Simulation summary

| Formula | Space group | Functional | Remark | La3ScO–La3ScS mixing energy (Pm-3m endmembers as reference) [meV per atom] |
|---|---|---|---|---|
| Sc2La6SO | #225 | PBEsol | doubtful: the cell and its end members may not have kept one structure | -7.808 |